{"formula": "orthorhombic Au2SnBi intermetallic", "sg": "Pmmn, #59", "case": "(100)-oriented surface, film 8.8 angstroms in thickness", "xc": "HISS+SOC", "remark": "doubtful: it includes the strain energy of another functional's geometry", "surface energy σ [J/m²]": 0.63}